[LDA] Zr4AgCu [P4/mmm, #123] (remark: doubtful: it includes the strain energy of another functional's geometry): formation energy per atom = -0.11 eV/atom
[r²SCAN] ordered CsMgAuSe0.5S1.5 [Cm, #8]: density = 5.213 g cm⁻³, nearest-neighbor distance averaged over all atoms = 2.614 Å, cell parameter a = 14.32 Å, b-axis lattice constant = 6.456 Å, lattice constant c = 6.090 Å, lattice angle β of the conventional cell = 90.14 deg